Simulation summary

Within rev-vdW-DF2, the reaction COH* → OH* + C* on Ru(0001) (remark: this method missed its lab check) is found to have an activation barrier from the adsorbed reactant of 1.15 eV.
the *BHOCH(CH2N(CH3)2)(CH3) → *dmap + *BH step on nickel (111) (dmap: 1-dimethylamino-2-propoxide) was studied in RPBE//rev-vdW-DF2, where its activation barrier from the adsorbed reactant equals 1.57 eV.
CH2C_ad → CHC_ad + H_ad on TiSi2(021) (C49 phase, Si termination, axes b > c > a) was studied in rev-vdW-DF2 (remark: this method missed its lab check), where its activation barrier from the adsorbed reactant equals 0.73 eV.
the reaction Mo((CH3)3CN)2(N(CH3)2)2(NH3)* → Mo((CH3)3CN)2(HN(CH3)2)(N(CH3)2)(NH2)* on Mo/N-terminated β-Mo2N(001) was studied in rev-vdW-DF2 (remark: this method missed its lab check; the program warned about an electronic state; only an estimate, as no saddle converged; further bonds break past the saddle), where its activation barrier from the adsorbed reactant equals 1.14 eV.
Within RPBE//rev-vdW-DF2, decomposition of adsorbed CH3CH to adsorbed CH3 and adsorbed CH on Al/Sc-terminated Al3Sc(111) is found to have an activation barrier from the adsorbed reactant of 1.88 eV.
the reaction Rh(C2H4)2(Cp)* → Rh(C2H4)(Cp)* + C2H4* on Rh(111) precovered with 10.2 O per nm² (1.57 nm² cell) was studied in RPBE//rev-vdW-DF2 (remark: includes a transfer of charge that depends on the cell, and is probably overstated; the reactant is unbound in this method, so this means little), where its activation barrier from the adsorbed reactant equals 0.49 eV.
the reaction HF* → F* + H* on Mo(110) precovered with 7.1 F per nm² (1.12 nm² cell) was studied in optB88-vdW//rev-vdW-DF2 (remark: the same calculation in rev-vdW-DF2 missed its lab check on clean surfaces' barriers; the layer rearranges into a higher form than its reference, and a lower one may exist; an adsorbed state may be short-lived), where its activation barrier from the adsorbed reactant equals 0.54 eV.
BCl2* → BCl* + Cl* on Co(0001) was studied in RPBE//rev-vdW-DF2 (remark: the saddle has no imaginary mode on a rigid slab; the saddle is mainly another motion than the bond's breaking), where its activation barrier from the adsorbed reactant equals 0.03 eV.
Within rev-vdW-DF2, the reaction CH3C(O)CHC(C)O* → CH3C(O)CHCC* + O* on Si-terminated CoSi2(111) (remark: this method missed its lab check; the surface itself rearranges) is found to have an activation barrier from the adsorbed reactant of 0.80 eV.
Within r2SCAN+rVV10//rev-vdW-DF2, dissociation of adsorbed CHCHCHCHCH into adsorbed CHCHCCHCH and an adsorbed H atom on Ni-terminated δ-Ni2Si(100) (axes b < a < c) (remark: the same calculation in rev-vdW-DF2 missed its lab check) is found to have an activation barrier from the adsorbed reactant of 0.69 eV.
the reaction CH2NH* → CH2* + NH* on Al-terminated Al3Ti(110) was studied in r2SCAN+rVV10//rev-vdW-DF2 (remark: the same calculation in rev-vdW-DF2 missed its lab check), where its activation barrier from the adsorbed reactant equals 0.94 eV and its energy of the transition state relative to the gas-phase reactant equals -0.73 eV.
the reaction CH2N* → CH2* + N* on Si-terminated TiSi(210) (axes b < c < a) was studied in optB88-vdW//rev-vdW-DF2 (remark: the same calculation in rev-vdW-DF2 missed its lab check), where its activation barrier from the adsorbed reactant equals 1.56 eV.